{"formula": "LiCrAsO", "sg": "Pmma", "xc": "r2SCAN", "V/N [Å³ per atom]": 14.2}
{"formula": "Mg3Zr2NbN6", "sg": "C2/m", "xc": "r2SCAN", "V/N [Å³ per atom]": 11.1}
{"formula": "LaHfTiIr2", "sg": "I-4m2", "xc": "r2SCAN", "V/N [Å³ per atom]": 21.3}
{"formula": "BaPtIn", "sg": "P2_13", "xc": "r2SCAN", "V/N [Å³ per atom]": 31.3}
{"formula": "Ni7Cu", "sg": "Fm-3m", "xc": "r2SCAN", "V/N [Å³ per atom]": 10.6}
{"formula": "KTl2Pb2Br7", "sg": "Imm2", "xc": "r2SCAN+rVV10", "V/N [Å³ per atom]": 38.0}
{"formula": "EuYGe2O7", "sg": "C2", "xc": "r2SCAN", "V/N [Å³ per atom]": 14.4}
{"formula": "AcTeI", "sg": "Pmmn", "xc": "r2SCAN+rVV10", "V/N [Å³ per atom]": 46.1}
{"formula": "CrPd12Te3", "sg": "P4/mmm", "xc": "r2SCAN", "V/N [Å³ per atom]": 16.3}
{"formula": "ZrRuIrSn", "sg": "I-4m2", "xc": "r2SCAN", "V/N [Å³ per atom]": 17.0}
{"formula": "Co11Ni4", "sg": "P4_2/mnm", "xc": "r2SCAN", "V/N [Å³ per atom]": 10.8}
{"formula": "Mg5Pd4In4", "sg": "I4/m", "xc": "r2SCAN", "V/N [Å³ per atom]": 19.3}
{"formula": "Cs3Pu2Br9", "sg": "P-3m1", "xc": "r2SCAN+U", "V/N [Å³ per atom]": 40.2}
{"formula": "Ba3Sr6Zn", "sg": "P-3m1", "xc": "r2SCAN", "V/N [Å³ per atom]": 56.4}
{"formula": "Ti5RhIr6", "sg": "Immm", "xc": "r2SCAN", "V/N [Å³ per atom]": 14.7}
{"formula": "Sc4MgIr2Zn", "sg": "R-3m", "xc": "r2SCAN", "V/N [Å³ per atom]": 17.9}